Computed values

formula; symmetry; functional; remark; result
Pd5Sr2Zn5; Pmmm, #47; r2SCAN; -; ΔHf -0.59 eV per atom
Ag3As2Na2Rb; R-3m, #166; r²SCAN+rVV10; -; "number of electrons in occupied 4p states per As atom 4.4; DOS-weighted average of E − E_VBM over occupied As 4p states -1.92 eV"
B3NiTi; Cmcm, #63; r2SCAN; -; ΔHf -0.72 eV per atom
C14H20Se4; P21/c, #14; r²SCAN+rVV10 shifted to the HSE06 gap; -; "refractive index n at 36° from [100] (λ = 589 nm) 1.74; refractive index n along [010] at λ = 589 nm 1.95; principal refractive index at 589 nm (axis inclined 35° to c) 2.07"
CsSn2VBr8; P-1; r²SCAN+U+rVV10; -; "average QTAIM charge of Cs 0.86 e; average QTAIM charge of Sn 1.19 e; average QTAIM charge of V 1.62 e; average QTAIM charge of Br -0.61 e"
AsBa2PPb; P21/m, #11; r²SCAN+rVV10; -; "average Bader volume of Ba 31.7 Å3; average Bader volume of Pb 29.2 Å3; average Bader volume of As 44.1 Å3; average Bader volume of P 40.2 Å3"
SBr4; Ama2; r²SCAN+rVV10; -; "average Bader volume of S 20.6 Å3; average Bader volume of Br 33.3 Å3"
K2MoO10U2; P21/c, #14; r2SCAN; -; "number of electrons in occupied 3p states per K atom 6.0; DOS-weighted average of E − E_VBM over occupied K 3p states -11.81 eV; number of electrons in occupied 6d states per U atom 1.7; DOS-weighted average of E − E_VBM over occupied U 6d states -3.48 eV; number of electrons in occupied 5f states per U atom 2.6; DOS-weighted average of E − E_VBM over occupied U 5f states -2.01 eV"
TeS2; P-3m1; r²SCAN+rVV10; -; "electron effective mass in the ab plane 0.14 m0; electron effective mass along c 0.56 m0"
AgHoRaS3; C2/m, #12; r²SCAN+rVV10; -; effective mass of electrons 0.46 m0
Ag3In2MgY3; Amm2, #38; r2SCAN; metallic, and in good metals electrons carry most of the heat; "Pugh's ductility index (B/G) 2.54; P-wave velocity VP 4.06 km/s; sound velocity vT (shear mode) 2.06 km/s; average sound speed v_avg 2.31 km/s; Debye temperature 241 K; minimal lattice thermal conductivity (k_min) 0.56 W m-1 K-1"
Cl4In2NaTl; P2/m, #10; r²SCAN+rVV10 shifted to the HSE06 gap; -; "computed absorption onset energy minus bandgap 0.23 eV; direct-transition absorption onset at α = 10 × 10⁴ cm⁻¹ 3.30 eV; direct-transition absorption coefficient α(589 nm) 0.67 per μm; ideal solar cell efficiency for a 0.5 μm thick absorber with direct absorption only 18.1 %"
diselenium pentoxide; P21/c, #14; r²SCAN+rVV10; -; "electron effective mass at 2° from the c axis 0.68 m0; electron effective mass along b 1.1 m0; conduction-band effective mass 2° off the bc-plane normal 6.8 m0"
La3Cd2Sb3O14; R-3m; r2SCAN; -; "average Bader volume of La 18.0 Å3; average Bader volume of Cd 14.7 Å3; average Bader volume of Sb 9.1 Å3; average Bader volume of O 13.7 Å3"
O8P3Rb; P-3, #147; r2SCAN; -; "electron effective mass in the ab plane 0.64 m0; electron effective mass along c 0.58 m0"
AuNpS5Sr2; Cmc21, #36; r2SCAN; -; "dNN(Au–S) 2.35 Å; dNN(Np–S) 2.65 Å; dNN(Sr–S) 3.02 Å"
Cl8Ga2InPa; P2/m, #10; HSE06; -; "computed direct band gap 2.16 eV; bandgap calculated with spin–orbit coupling (SOC) 1.97 eV; computed minimum direct band gap with spin-orbit coupling 1.99 eV"
ordered PtIn0.5Ga0.5; Pmmn, #59; r2SCAN; -; "dNN(Pt–Ga) 2.54 Å; dNN(Pt–In) 2.77 Å"
BeBrCl; Ima2, #46; r²SCAN+rVV10; -; "hole effective mass along the a axis 3.4 m0; mh* (∥ c) 4.1 m0; b-axis hole mass mh,b 18 m0"
C2GaInSc4; P-6m2, #187; r2SCAN; -; "ε2 at 3 eV excluding the intraband (Drude) term 8.6; ε2 at 5 eV excluding the intraband (Drude) term 8.4"
strontium bromate; Cc, #9; r2SCAN; -; ΔHf -0.73 eV per atom
CuHf2Ir; P21/m, #11; r2SCAN; -; "reflectance at 450 nm 47 %; reflectance at 550 nm 50 %; reflectance at 633 nm 53 %; reflectance at 650 nm 54 %"
Ag4Ga3GeSr2; P-4m2, #115; r2SCAN; -; "number of electrons in occupied 4s states per Ge atom 1.6; mean energy of the filled germanium 4s states measured from the Fermi level -8.27 eV; number of electrons in occupied 4p states per Ge atom 3.2; mean energy of the filled germanium 4p states measured from the Fermi level -2.63 eV"
C8H8CoN4O2S2; P21/c; r²SCAN+rVV10; -; "number of electrons in occupied 2p states per N atom 3.0; DOS-weighted average of E − E_VBM over occupied N 2p states -5.68 eV; number of electrons in occupied 1s states per H atom 0.6; DOS-weighted average of E − E_VBM over occupied H 1s states -6.27 eV; number of electrons in occupied 3p states per S atom 4.3; DOS-weighted average of E − E_VBM over occupied S 3p states -2.80 eV"
Rb2Se2; P-62m; HSE06; -; "computed direct band gap 2.20 eV; bandgap calculated with spin–orbit coupling (SOC) 1.75 eV; computed minimum direct band gap with spin-orbit coupling 2.09 eV"
AuO2Y; P63/mmc, #194; r2SCAN; -; "mh* (ab plane) 0.86 m0; mh* (∥ c) 8.7 m0"
In2IrSr6; P21/c, #14; r2SCAN; -; "number of electrons in occupied 5d states per Ir atom 9.0; mean energy of the filled iridium 5d states measured from the Fermi level -1.78 eV; number of electrons in occupied 5s states per In atom 1.7; mean energy of the filled indium 5s states measured from the Fermi level -5.09 eV; number of electrons in occupied 5p states per In atom 3.3; mean energy of the filled indium 5p states measured from the Fermi level -0.91 eV"
Au3Bi2Sb2; C2/m, #12; r²SCAN+rVV10; -; "dNN(Au–Sb) 2.81 Å; dNN(Au–Bi) 2.83 Å"
Cs2Cu2Se4Zr; C222, #21; r²SCAN+rVV10; -; "average Bader volume of Cs 35.5 Å3; average Bader volume of Cu 15.8 Å3; average Bader volume of Zr 14.7 Å3; average Bader volume of Se 33.7 Å3"
Cs2PoS2; Cmc21, #36; r²SCAN+rVV10 shifted to the HSE06 gap; -; "computed absorption onset energy minus bandgap 0.08 eV; direct-transition absorption onset at α = 10 × 10⁴ cm⁻¹ 2.04 eV; direct-transition absorption coefficient α(589 nm) 9.3 per μm; ideal solar cell efficiency for a 0.5 μm thick absorber with direct absorption only 26.2 %"
MnO6RaSrW; F-43m, #216; r²SCAN+U; -; "density of states effective mass for electrons 3.9 m0; Nc at 300 K 2e+20 cm^-3; energy separation to the next conduction band of the same spin 0.26 eV; hole effective mass mp* 10 m0; hole density-of-states effective mass 16 m0; VB effective density of states at 300 K 1.7e+21 cm^-3"
CeNaSTe; R3m, #160; r²SCAN+rVV10; -; "average QTAIM charge of Na 0.86 e; average QTAIM charge of Ce 1.78 e; average QTAIM charge of Te -1.25 e; average QTAIM charge of S -1.39 e"